When interstitial H in amorphous In-Ga-Zn oxide (In:Ga:Zn = 10:1:1) (177-atom sample no. 1) is calculated with r2SCAN (remark: a learned potential made the glass; not checked against measurements), the mean energy over all O sites, relative to the most stable form found (charge +1) is 1.15 eV and the standard deviation of the energy over all O sites (charge +1) is 0.39 eV. We ran RPBE + harmonic transition-state theory on rescaled r2SCAN geometries and vibrations on hydrogen diffusing interstitially in orthorhombic Si2 Ti1 [No. 63] (tunneling neglected, along the fastest direction [100]) (remark: not checked against measurements; most of the impurity would be trapped at vacancies, so a measured diffusivity would be lower) and found that its log10 of the diffusivity in m²/s (100 °C) is -9.2, its log10 of the diffusivity in m²/s (400 °C) is -7.8, its log10 of the diffusivity in m²/s (800 °C) is -7.3, its activation energy of diffusion (Arrhenius slope at 400 °C) is 0.21 eV and its log10 of the diffusion prefactor D0 in m²/s (400 °C) is -6.3. We ran RPBE//rev-vdW-DF2 on the reaction NbCp(CO)4* → Nb(cyclo[CCHCHCHCH])(CO)4* + H* on Si-terminated NbSi2(10-12) (remark: the surface itself rearranges; the barrier may be far too high, as the path may not begin at the reactant's lowest pose; only an estimate, as no saddle converged) and found that its energy of the transition state relative to the gas-phase reactant is 1.78 eV. We ran r2SCAN+rVV10 on the etch step (*O)2SiF2 + HF(g) → (*O)SiF3 + *OH (HF breaking the Si-O back bond; once the site has reacted with 1 HF) on a-SiO2 (1.4 free OH nm⁻²) (central Si with r(Si–F) = 1.58, 1.58 Å and r(Si–O) = 1.59, 1.60 Å before reaction, scissile bond 1.60 Å, A_cell = 1.45 nm²) (remark: this method missed its lab check on barriers; one patch of a glass that a learned potential made; one site of one small amorphous model; the surface is metastable, as it has a lower form) and found that its activation barrier (from the adsorbed state) is 0.97 eV, its transition-state energy (relative to the separated reactants) is 0.44 eV and its reverse barrier is 0.86 eV. When the gas-phase reaction Ga(nacnac)3 → Ga(nacnac)2 + nacnac (nacnac: N,N'-dimethyl-2,4-pentanediiminato) is calculated with a collision-limit estimate on ωB97M(2)//PBE0-D3(BJ) (remark: not checked against measurements; the program warned about an electronic state), the log10 of an upper bound on the high-pressure rate constant in s⁻¹ (200 °C) is -13.3, the log10 of an upper bound on the high-pressure rate constant in s⁻¹ (300 °C) is -6.9 and the log10 of an upper bound on the high-pressure rate constant in s⁻¹ (400 °C) is -2.5. When an In atom (neighbours O at 2.09, 2.16, 2.18, 2.22, 2.24 and 2.35 Å; nearest metal Zn at 3.05 Å; 4.38 Å from the defect) at an O vacancy (charge +1; the missing O was bonded to 3 In; nearest metals In at 2.0 Å, In at 2.3 Å, In at 2.4 Å, Ga at 3.3 Å and Ga at 3.7 Å) in low-density a-InGaZnO4 (ρ = 4.75 g/cm³) is calculated with LAK on r2SCAN geometries (remark: not checked against measurements; a learned potential made the glass; the isotropic part lacks core polarization; this form is never the stable one in HSE06), the isotropic ¹¹⁵In hyperfine coupling is 25.2 MHz, the principal ¹¹⁵In hyperfine value (smallest in size) is 24.4 MHz, the principal ¹¹⁵In hyperfine value (middle in size) is 25.2 MHz and the principal ¹¹⁵In hyperfine value (largest in size) is 26.0 MHz. We ran HSE06 (partly with r2SCAN force constants) + T-matrix and Boltzmann transport on a hafnium substitutional on carbon in β-SiC (defect charge +2, off-center Hf resembling an interstitial next to a vacancy, scattering by free carriers excluded, 1e20 defects per cm³) (remark: the same calculation in r2SCAN missed its lab check on dopants that give free carriers; the defect's scattering is probably a little low; may not be converged in the phonon mesh; from a small supercell, whose images affect the defect strongly) and found that its lattice thermal conductivity at 200 K is 145 W/(m K), its lattice thermal conductivity at 400 K is 103 W/(m K) and its lattice thermal conductivity at 600 K is 82.2 W/(m K). When the recoil ejection of Cl from the surface of hydroxylated monoclinic HfO2(-111), with 2.3 terminal OH and 2.3 bridging OH per nm², then modified (OH replaced by Cl: 3.1 per nm²) (Cl bonded to 2 Hf atoms of the slab and 0.28 Å lower than the highest atom, initial velocity along the outward normal, 1.31 nm² supercell, T = 0 K) is calculated with RPBE on r2SCAN geometries (remark: not checked against measurements), the frozen-atom removal energy (to take neutral Cl far away with every atom frozen) is 5.12 eV.